compound & symmetry & case & theory & remark & result & lab value \\
\hline
In2TeSe & P-3m1 & sheet, 1 layer & rev-vdW-DF2 & - & computed band gap 1.0 eV & - \\
LaAg3Zn2 & P6/mmm & - & r²SCAN & - & density of states within about 0.4 eV of the Fermi level 0.533 states/eV per atom & - \\
BiPtS(0 0 1) surface & P2$_1$3 & 12.6 Å slab & MS-B86bl & doubtful: it includes the strain energy of another functional's geometry & surface energy 0.3 J/m2 & - \\
MgZn3S4 & I-42m & Au substituting for Mg, 1 in 4 & mBJ & doubtful & net spin moment of the cell 1 μB & - \\
AlP & P42/mnm & (001) surface, 11.7 Å film & WC & - & computed smallest direct gap 1.825 eV & bulk AlP (phase not stated): smallest direct gap = 3.62 eV (77 K) \\
ordered Hf$_{0.25}$Ti$_{0.75}$C & Cmce & - & PET-OMat-S (machine-learned potential) & - & energy of formation -0.4 eV/atom & - \\
Al$_2$Rh$_3$Fe(1 0 1) surface & P4/mmm & 8.4 Å slab & MACE-MPA-0 (machine-learned potential) & - & surface energy 2.4 J/m2 & - \\
Li2CaAg2As2 & R-3m & neutral As-on-Ag antisite, 28-atom cell & GGA-PBEsol & - & density of states within about 0.4 eV of the Fermi level 0.140 states/eV per atom & - \\
Lu3Au3Sb4 & I-43d & P substituting for Sb, 1 in 16 & HSE & - & substitution energy 0.4 eV & - \\
FeZr$_6$Sb$_2$ & P-62m & - & r²SCAN+SOC & - & density of states within about 0.4 eV of the Fermi level 0.902 states/eV per atom & - \\
Rh2PdZn3 & P4/mmm & (110) surface, 8.4 Å film & DFT-LDA & doubtful & density of states within about 0.2 eV of the Fermi level 0.565 states/eV per atom & - \\
hexagonal La2O3 & P-3m1 & (10-11) surface, 5.9 Å film & SevenNet-0 (machine-learned potential) & - & surface energy 0.7 J/m2 & - \\
Mo$_2$TaC(11-20) surface & P6$_3$/mmc & 6.0 Å slab & r²SCAN & doubtful: the cells may differ in a second way, such as a distortion that only some of them made, so their differences needn't come from the stated change & shortest distance between two atoms 1.971 Å & - \\
LaIrZn & P-6m2 & - & r²SCAN & - & volume 22 Å³/atom & - \\
RbHS & Cmcm & neutral Rb monovacancy ($\mathrm{V_{Rb}}$), pure-element reservoirs, 24-atom supercell & SevenNet-0+D3(BJ) (machine-learned potential) & - & defect formation energy 2.6 eV & - \\
NbTiSb(1 0 0) surface & I4mm & 7.0 Å slab & r²SCAN & - & mean distance to the nearest neighbour 2.773 Å; distance between the film's outermost nuclei 5.436 Å; shortest distance between two atoms 2.730 Å & - \\
Ti3TaRu2 & P4/mmm & (110) surface, 4.3 Å film & HSE & doubtful: it includes the strain energy of another functional's geometry & surface energy 2.5 J/m2 & - \\
AgMgSr$_6$(1 0 0) surface & I4/mmm & 14.3 Å slab & BLYP & - & computed band gap 0.0 eV & - \\
NiHfSc(0 0 1) surface & Pnma & 15.3 Å slab & r²SCAN+rVV10 & - & work function 3.1 eV & - \\
Fe$_6$B$_2$Si & Immm & - & GGA-PBEsol & - & lattice constant a 6.580 Å; lattice constant b 6.778 Å; lattice constant c 7.524 Å & - \\
GaCo$_4$Sc$_5$(1 1 0) surface & P4/mmm & 8.8 Å slab & GGA-PBEsol & - & surface energy 1.8 J/m2 & - \\
WV$_2$TiN$_2$(0 1 0) surface & Imm2 & 6.3 Å slab & HSE & - & computed band gap 0.0 eV & - \\
InAg$_{12}$Au$_3$ & P4/mmm & - & GGA-PBEsol & - & density of states within about 0.4 eV of the Fermi level 0.272 states/eV per atom & - \\
Hf3TiN & Pm-3m & - & PBEsol+DMFT & - & largest lasting moment of a d shell in the paramagnet 0.404 μB; largest instantaneous moment of a d shell 1.663 μB; mass enhancement of the quasiparticles 1.200 & - \\
GeSi$_{13}$ & P1 & - & HSE & - & computed widest gap near the Fermi level 1.141 eV; computed gap between filled and empty levels 1.141 eV & - \\
PdCaBN & P4/nmm & C at the N position ($\mathrm{C_{N}}$), 1/8 substitution & HSE & - & computed widest gap near the Fermi level 0.290 eV; computed gap between filled and empty levels 0.000 eV & - \\
Pd$_2$CoSb$_8$ & P-1 & - & BEEF-vdW & doubtful: it includes the strain energy of another functional's geometry & energy of formation -0.1 eV/atom & - \\
SnAuNiSb & - & (11-20)-cut slab, ~10 Å thick, indexed on the ordered crystal's axes, outermost Sn replaced by Pb & HSEsol & - & computed band gap 0.0 eV & - \\
Al$_5$NiCo$_2$(1 0 0) surface & I4mm & 9.9 Å slab & r²SCAN+rVV10 & - & work function 4.6 eV & - \\
ordered Hf$_{0.8}$Ti$_{0.2}$Zn(1 0 1) surface & P4/mmm & 9.5 Å slab & BEEF-vdW & - & work function 4.2 eV & - \\
InCr$_2$S$_4$ & I4$_1$/amd & Cu at the Cr position ($\mathrm{Cu_{Cr}}$), 1/8 substitution & r²SCAN+rVV10 & - & density of states within about 0.4 eV of the Fermi level 0.298 states/eV per atom; spin polarisation near the Fermi level 70.05 %; net spin moment of the cell 22.24 μB; largest spin moment on one atom 3.161 μB & - \\
Bi$_2$Sr$_3$(11-20) surface & P-3m1 & 5.6 Å slab & r²SCAN & - & surface energy 0.5 J/m2 & - \\